DFT results

Compound  Space group  Case  Method  Remark  Result
Cd₂Al₂Se₃Te₂  P3̄m1  -1.5% isotropic strain within the (0001) plane  HSE06+D3  -  calculated smallest direct gap 1.838 eV; energy relative to the unstrained cell 4.208 meV/atom; mean in-plane stress, positive in tension -1.570 GPa
C₂H₆Cl₅SeTa  Cmc2₁  under +3.38% shear between [001] and [100]  PBE0  -  calculated band gap 3.98 eV
AgF₂H  R3̄m  -  SevenNet-0 (machine-learned potential)  -  formation energy -1.30 eV/atom
LiLuS₂ (lithium lutetium sulfide)  R3̄m  -1.5% isotropic strain within the (0001) plane  r2SCAN  -  volume 19.0 Å³/atom
Ga₄AlN₂As₃  R3m  -1% isotropic strain within the (0001) plane  r2SCAN  -  volume 17.5 Å³/atom
V₈Re intermetallic  I4/mmm  -  MACE-MPA-0 (machine-learned potential)  -  lowest optical phonon at the zone centre (negative if imaginary) 126.2 cm⁻¹
Pb₄CdS₅ (lead cadmium sulfide)  I4  -  PBEsol  -  mean electron effective mass 0.20 m_e
GaSiTe3  C2/m  -  HSE06+D3(BJ)  -  calculated smallest direct gap 0.822 eV
Mg₅Pd₄Pt intermetallic  P4/mmm  under +1.12% shear between [100] and [001]  PET-OMAD-S (machine-learned potential)  -  energy relative to the unstrained cell 0.428 meV/atom; shear stress 0.780 GPa
LuScMn4C4  F222  -  AM05  -  density of states within about 0.2 eV of the Fermi level 0.748 states/eV per atom
NiAu intermetallic  Pm3̄m  in the PdAu lattice  r2SCAN+SOC  -  density of states within about 0.2 eV of the Fermi level 1.233 states/eV per atom; largest spin moment on one atom 0.737 μB; largest orbital moment on one atom, in size 0.106 μB
SrMgO4  C2  -  MACE-MPA-0 (machine-learned potential)  -  bulk modulus 92 GPa
BaMn2F6  P-31m  -  HSE06  -  net magnetic moment 1.11 μB/atom
Pb₃SnS₄ (lead tin sulfide)  C2/c  -1.5% strain applied along the [001] axis  HSE06  -  lattice constant b 8.418 Å; lattice constant c 7.151 Å; density 6.958 g/cm³; mean distance to the nearest neighbour 2.924 Å; mean transverse strain 0.462 %
C₂₀H₂₈Br₂O₄  P2₁/c  under 4 GPa  SCAN+rVV10  doubtful  mean electron effective mass 5.39 m_e
TaNb2Co2Al7  Cm  -0.75% uniaxial strain along [010]  PET-OMat-S (machine-learned potential)  -  volume 15.1 Å³/atom